| Formula | Space group | System | Method | Remark | Result |
|---|---|---|---|---|---|
| tetragonal zirconium trialuminide (Al3Zr) | I4/mmm, no. 139 | D0_23-ordered, no deviation from stoichiometry | r2SCAN + transition-state theory with r2SCAN vibrations | this method missed its lab check on diffusion in compounds; a lower path may exist | Arrhenius activation energy at 300 °C of the net-transport (not tracer) diffusivity of Al (along c) 2.74 eV; log10 of the net-transport (not tracer) diffusivity of Al in cm²/s at 100 °C (along c) -38.5; log10 of the net-transport (not tracer) diffusivity of Al in cm²/s at 300 °C (along c) -25.6; log10 of the net-transport (not tracer) diffusivity of Al in cm²/s at 400 °C (along c) -22.0; prefactor of the net-transport (not tracer) diffusivity of Al (along c) 0.04 cm²/s; activation volume of the net-transport (not tracer) diffusivity of Al (along c) 1.04 atomic volumes |
| the gas-phase reaction CH3CH(CH3)NCHCHNC(CH2)CH3 → CH3C(CH2)NCHCHNC(CH3)CH3 + H | - | - | a collision-limit estimate on ωB97M-V//PBE0-D3(BJ) with Lindemann falloff | not checked against measurements | log10 of an upper bound on the rate constant in s⁻¹ (300 °C, in 100 Pa of N2) -12.5 |
| α-cristobalite SiO2(101) with 4.9 Q³ silanols/nm² | - | O atom (in Cl3HOTa; bonded to H and Ta; accepting an H bond from O) of the adsorbed product of the step O-TaCl4* + H2O → O-TaCl3(OH)* + HCl (earlier: TaCl5 binds at O-H and loses Cl as HCl), 0.61 nm⁻² coverage | r2SCAN on r2SCAN+rVV10 geometries | the product may have lower forms | Bader charge of O (ground state) -1.20 e; Bader charge of O (with the core hole, counting its charge) -0.78 e; adsorbate's gain of Bader electrons with the core hole (which overstates the charge transfer) 0.17 |
| gas-phase reaction [VH4]2 → 2 VH4 | - | - | a collision-limit estimate on PBE0-D3(BJ) | not checked against measurements; a species has a lower, rearranged form | log10 of an upper bound on the high-pressure rate constant in s⁻¹ (200 °C) -11.1; log10 of an upper bound on the high-pressure rate constant in s⁻¹ (300 °C) -6.1; log10 of an upper bound on the high-pressure rate constant in s⁻¹ (400 °C) -2.6 |
| dissociation of adsorbed SiClI3 into SiI3* and Cl* on Si-terminated t-MoSi2(112) (tetragonal) | - | - | rev-vdW-DF2 | this method missed its lab check; an adsorbate has partly split; the barrier may be far too high, as the path may not begin at the reactant's lowest pose; DFT didn't follow the whole path; an earlier saddle may be higher | activation barrier from the adsorbed reactant 0.85 eV |
| gaseous NbO(OMe)⁻ | - | quartet, anion of: methoxooxoniobium | ωB97X-D3(BJ) | a ground state's spin is unsure | zero-point energy 1.168 eV; lowest harmonic wavenumber 63 cm-1; highest harmonic wavenumber 2995 cm-1 |
| freestanding (110)-oriented tetragonal ZrO2 (P42/nmc) thin film with a thickness of 4 cation layers | - | indexed with a = 3.6 Å, b = 3.6 Å, c = 5.2 Å, coverage of 2 H2O per 26 Å² on each surface | r2SCAN+rVV10 | this method missed its lab check | surface energy (mean of both faces, relative to the crystal and free H2O at 0 K) -0.23 J/m2 |
| SiH2Cl2 on unpassivated AlN(10-10) | - | coverage 1.08 per nm², reacted: split into SiH2Cl (on Al and N) and Cl (on Al), 1 Si-Cl bond opened | ωB97M-V//r2SCAN+rVV10 | not checked against measurements; other products may be lower | reactive adsorption energy from the gas (negative if exothermic) -4.05 eV |
| perovskite SrTiO3 with 3 Hf for Ti in 8 formula units | - | one quasi-random cell, stress-free, space group P1 | DD-PBE0 on r2SCAN+rVV10 geometries | not checked against measurements | calculated band gap 4.05 eV |
| MoHCl3 + Cl⁺ + 2e⁻ channel in the electron ionization of gas-phase MoHCl4 | - | - | B2GP-PLYP-D3(BJ)//ωB97X-D3(BJ) | not checked against measurements | thermochemical threshold energy at 0 K 15.28 eV |
| gas-phase reaction SiH3(NHtBu) → SiH2 + tBuNH2 | - | - | CCSD(T)//PBE0-D3(BJ) | not checked against measurements | activation enthalpy at 298 K (one step) 286.2 kJ/mol |
| isolated neutral Cr–Pb diatomic system | - | lowest state found, referenced to the free atoms | scalar-relativistic ωB97M-V | not checked against measurements | interaction energy (0.7 Å apart) 785.2 eV; interaction energy (0.8 Å apart) 467.7 eV; interaction energy (0.9 Å apart) 292.9 eV |